DFT results

Within r²SCAN, MgCu4Zn3 (P4/mmm) is found to have a reflectance at a wavelength of 450 nm of 45 %, a reflectance at a wavelength of 550 nm of 49 %, a reflectance at a wavelength of 633 nm of 90 % and a reflectance at a wavelength of 650 nm of 93 %.